Task: estimate the MACE-MPA-0 (machine-learned potential) result for cubic Ba4Ni (space group Pm-3m).
Answer: Hill-averaged shear modulus GH 7.14 GPa, VRH Young's modulus 18.28 GPa, elastic modulus C11 25.61 GPa, elastic modulus C12 8.00 GPa, elastic modulus C44 6.20 GPa and Poisson's ratio (Hill) 0.280

Q: What does WC give for AuSn2Bi (space group P21/m)?
A: The electronic DOS in a window of about ±0.2 eV centered on the Fermi energy is 0.501 states/eV per atom.

Q: What does AM05 give for tetragonal Ti2Nb3Ru5 (space group P4/mmm) (+1.5% [001]/[110] shear strain)?
A: The electronic DOS in a window of about ±0.2 eV centered on the Fermi energy is 0.929 states/eV per atom.

Q: What does PET-OMAD-S (machine-learned potential) give for orthorhombic ordered GaP0.4As0.2Sb0.4 (space group Imm2)?
A: The Debye characteristic temperature from elastic data is 297.8 K.

Task: estimate the r²SCAN result for monoclinic ditin trisulfide (Sn2S3) (space group C2/m).
Answer: electronic DOS in a window of about ±0.2 eV centered on the Fermi energy 0.414 states/eV per atom

Q: What does RPA@r2SCAN give for rhombohedral CuCAsS (space group R3m)?
A: The formation energy is 0.63 eV per atom.

Task: estimate the MACE-MPA-0+D3(BJ) (machine-learned potential) result for cubic LiZrIrSi (space group F-43m).
Answer: volume 14.4 Å³ per atom

Q: What does MACE-MPA-0 (machine-learned potential) give for monoclinic Al2B4SbPAs4 (space group Cm)?
A: The volume is 16.9 Å³ per atom.

Q: What does SevenNet-l3i5 (machine-learned potential) give for tetragonal MnPt2Co (space group I4/mmm) (remark: not the ground state; without LO-TO splitting)?
A: The highest-frequency Γ mode without LO–TO splitting is 218 cm-1.

Task: estimate the HSE result for cubic Pb3CdTe4 (space group P-43m) (with the lattice vectors of Pb3ZnTe4).
Answer: calculated min. direct gap 1.208 eV

Task: estimate the WC result for ScAuSn (space group Pnma).
Answer: calculated E_gap 0.00 eV

Task: estimate the PBEsol+SOC result for simple cubic elemental antimony.
Answer: electronic DOS in a window of about ±0.2 eV centered on the Fermi energy 0.513 states/eV per atom and average band velocity magnitude at EF 15.01 10⁵ m/s

Task: estimate the r²SCAN result for RuCo5 (space group Cmmm).
Answer: formation energy 0.06 eV per atom

Task: estimate the rev-vdW-DF2 result for Hf2Zr2S5Te3 (space group Pm) (-1.2% uniaxial strain along [001]).
Answer: electronic DOS in a window of about ±0.4 eV centered on the Fermi energy 0.190 states/eV per atom, energy relative to the unstrained structure 1.257 meV per atom and uniaxial normal stress (compression negative) -1.237 GPa

Q: What does r2SCAN-L give for cubic Cs2KTiF6 (space group Fm-3m)?
A: The magnetic moment per atom is 0.10 μB per atom.

Q: What does DFT-LDA give for Na2BeGeSb2 (space group P3m1)?
A: The volume is 24.4 Å³ per atom.

Task: estimate the DD-r2SCANH result for tetragonal Rb2NiH4 (space group I4/mmm).
Answer: calculated min. direct gap 4.732 eV

Q: What does r²SCAN give for monoclinic Ta2Mo9 (space group C2/m)?
A: The electronic DOS in a window of about ±0.4 eV centered on the Fermi energy is 0.480 states/eV per atom.

Task: estimate the PET-MAD-S 1.6 (machine-learned potential) result for cubic NbV4Rh (space group F-43m) (-1.5% [001] uniaxial strain).
Answer: volume 14.1 Å³ per atom

Q: What does GGA-PBEsol give for orthorhombic Sc4P2SbAsO16 (space group Immm) (+2.4% [010] uniaxial strain)?
A: The median of the optical transition energies is 8.188 eV, the energy relative to the unstrained structure is 5.286 meV per atom and the uniaxial normal stress (compression negative) is 6.969 GPa.

Task: estimate the revM11 result for monoclinic ordered RbAuSe0.5S2.5 (space group C2) (with the lattice vectors of K2Au2SeS5).
Answer: calculated E_gap 7.49 eV

Q: What does HSE give for tetragonal Ti3Cu2Al (space group P4/mmm)?
A: The volume is 14.8 Å³ per atom.

Task: estimate the r²SCAN result for Pd2In (space group Pnma).
Answer: electronic DOS in a window of about ±0.4 eV centered on the Fermi energy 0.381 states/eV per atom

Task: estimate the PET-OMat-S (machine-learned potential) result for tetragonal Ta2NbGa2 (space group P4/mbm).
Answer: formation energy -0.27 eV per atom